First-principles data

Fe4Cu5 (space group I4/mmm) by HSE (remark: doubtful: it relaxed to a cell whose proportions differ from the given one's by over 8%) => heat of formation 0.09 eV atom⁻¹
CaTiN2 (space group P4/nmm) by r²SCAN => heat of formation -1.64 eV atom⁻¹
BeZn3S4 (space group I-42m) by GGA-PBEsol => heat of formation -0.88 eV atom⁻¹
VIr (space group Pm-3m) by PET-OMat-S (machine-learned potential) => heat of formation -0.23 eV atom⁻¹
InBPAs (space group Pmm2) by HSE (remark: doubtful: it includes the strain energy of another functional's geometry) => heat of formation 0.07 eV atom⁻¹
SrAgPO4 (space group Cmcm) by HSE => heat of formation -2.27 eV atom⁻¹
PbCd5Se6 (space group R3) by DFT-LDA => heat of formation -0.46 eV atom⁻¹
ordered NbAs0.5P0.5 (space group Cm) by r2SCAN+rVV10 => heat of formation -0.97 eV atom⁻¹